First-principles data

With optB88-vdW//r2SCAN+rVV10, we obtain for MoO2Cl2 adsorbed on a full inhibitor layer of butylphosphonic acid (bound by BuPO3H2 → PC4H10O3* + ½ H2; 5.7 per nm²), less one molecule per cell, on pristine Ru(0001) (supercell area of 1.57 nm²) (remark: not checked against measurements; the reference layer relaxed to a lower form) a molecular adsorption energy (negative if bound) of -2.06 eV.

Calculations on bis(cyclopentadienyl)dimethylhafnium adsorbed on a full inhibitor layer of ethanol (bound by EtOH → C2H5O* + ½ H2; 6.7 per nm²) on pristine W(110) (supercell area of 1.48 nm²) with r2SCAN+rVV10 (remark: not checked against measurements) yield a molecular adsorption energy (negative if bound) of -0.61 eV.

Calculations on HfI4 adsorbed on a full inhibitor layer of trimethoxy(propyl)silane (bound by Si(nPr)(OMe)3 + H* → SiC5H13O2* + CH4O; 2.5 per nm²) on amorphous HfO2 film surface with an areal OH density of 6.7/nm² (supercell area of 1.19 nm²) with r2SCAN+rVV10 (remark: not checked against measurements; one patch of a glass that a learned potential made) yield a molecular adsorption energy (negative if bound) of -0.54 eV.

With r2SCAN+rVV10, we obtain for HfCl4 adsorbed on a full inhibitor layer of 3-hexyne (bound by hexyne → C6H9* + ½ H2; 2.7 per nm²), less one molecule per cell, on pristine Cu(111) (supercell area of 1.48 nm²) (remark: not checked against measurements) a molecular adsorption energy (negative if bound) of -1.57 eV.

Calculations on bis(cyclopentadienyl)dimethylhafnium adsorbed on a full inhibitor layer of acetic acid (bound by AcOH + OH* → C2H3O2* + H2O; 3.4 per nm²) on amorphous SiO2 with 4.1 OH per nm² (1.45 nm² cell) with r2SCAN+rVV10 (remark: not checked against measurements; one patch of a glass that a learned potential made; the slab has a lower form) yield a molecular adsorption energy (negative if bound) of -0.80 eV.

Calculations on MoO2Cl2 adsorbed on a full inhibitor layer of benzenethiol (bound by PhSH + NH2* → C6H5S* + NH3; 3.4 per nm²) on amorphous Si3N4 film surface with NH2 and NH site densities of 4.3 and 4.3 nm⁻², respectively (supercell area of 1.16 nm²) with r2SCAN+rVV10 (remark: not checked against measurements; one patch of a glass that a learned potential made; the slab has a lower form) yield a molecular adsorption energy (negative if bound) of -0.62 eV.

With optB88-vdW//r2SCAN+rVV10, we obtain for bis(ethylcyclopentadienyl)ruthenium adsorbed on a full inhibitor layer of butylamine (bound by BuNH2 → C4H10N* + ½ H2; 5.6 per nm²) on bare TiN(100) (1.78 nm² cell) (remark: not checked against measurements; its electronic state is in doubt) a molecular adsorption energy (negative if bound) of -0.65 eV.

Calculations on MoCl5 adsorbed on a full inhibitor layer of butyl(dimethylamino)dimethylsilane (bound by SiMe2(nBu)(NMe2) + H* → SiC6H15* + C2H7N; 2.7 per nm²) on amorphous Al2O3 film surface with an areal OH density of 7.2/nm² (supercell area of 1.11 nm²) with rev-vdW-DF2//r2SCAN+rVV10 (remark: not checked against measurements; one patch of a glass that a learned potential made; the slab has a lower form) yield a molecular adsorption energy (negative if bound) of -0.57 eV.

Calculations on tricarbonyl(cycloheptatriene)molybdenum adsorbed on a full inhibitor layer of 3-hexyne (bound by hexyne → C6H9* + ½ H2; 3.3 per nm²), less one molecule per cell, on bare Mo(110) (1.54 nm² cell) with rev-vdW-DF2//r2SCAN+rVV10 (remark: not checked against measurements) yield a molecular adsorption energy (negative if bound) of -0.49 eV.

With HSE06-D3(BJ)//r2SCAN+rVV10, we obtain for H2 adsorbed on a full inhibitor layer of ethanol (bound by EtOH + OH* → C2H5O* + H2O; 4.1 per nm²) on amorphous TiO2 film surface with an areal OH density of 4.1/nm² (supercell area of 1.46 nm²) (remark: r2SCAN+rVV10 missed its lab check on layers' densities and losses; one patch of a glass that a learned potential made) a molecular adsorption energy (negative if bound) of -0.11 eV.